Computed values

amorphous In-Ga-Zn oxide (In:Ga:Zn = 1:4:1), O atom (bonded to 1 In and 2 Ga; to 2 Ga without the defect; 3.13 Å from the defect) at an O vacancy holding one H (charge -1; as H on metal; the missing O was bonded to 3 Ga; nearest metals Ga at 1.5 Å, Ga at 2.1 Å, Ga at 2.4 Å, Ga at 3.7 Å and Ga at 3.8 Å) by r2SCAN (remark: not checked against measurements; a learned potential made the glass; metals trap two of the electrons, and in HSE06 such forms are almost never as stable as charge +1; without the cell's charged background, about 0.2 eV higher per unit of positive charge; with the core hole its sign may differ) -> initial-state O 1s core-level shift (CLS) from the mean O binding energy in the defect-free film -0.48 eV, initial-state O 1s core-level binding energy shift relative to the same atom in the defect-free structure -0.36 eV
gallium zinc oxide (amorphous, 2 Ga per 1 Zn), O atom (bonded to 2 Ga and 1 Zn; 2.60 Å from the defect) at an O vacancy (charge 0; the missing O was bonded to 2 Ga and 1 Zn; nearest metals Ga at 1.2 Å, Ga at 1.5 Å, Zn at 2.7 Å, Ga at 3.5 Å and Zn at 3.6 Å) by r2SCAN (remark: not checked against measurements; a learned potential made the glass; includes a lasting rearrangement of the glass; with the core hole its sign may differ) -> initial-state O 1s core-level shift (CLS) from the mean O binding energy in the defect-free film -0.14 eV, initial-state O 1s core-level binding energy shift relative to the same atom in the defect-free structure 0.10 eV